Computed values

When an O atom (bonded to 1 In and 3 Zn; 3.24 Å from the defect) at interstitial H (charge +1; as a hydroxyl; nearest metals Zn at 2.3 Å, Zn at 2.4 Å, Zn at 2.5 Å, Zn at 2.5 Å and Zn at 2.8 Å) in non-crystalline In-Zn oxide of metal composition In:Zn = 1:5 is calculated with LAK on r²SCAN geometries (remark: such values missed their lab check; a learned potential made the glass), the quadrupole coupling C_Q of ¹⁷O is -2.63 MHz.
We ran rev-vdW-DF2 on the band of the antisymmetric C-H stretch of CH3 bonded to N (the lower in wavenumber of 2 such; 5 modes per cell) at the reacting site after the step Si-H* + Hf(NEtMe)4 → Si-Hf(NEtMe)3* + HNEtMe on Si0.5Ge0.5(100)-(2×1), with one H on each dimer atom (1.2 nm² cell) (remark: not checked against measurements; one random arrangement of the alloy; the product may have lower forms) and found that its infrared intensity (per cell, field normal to the surface) is 26 km/mol.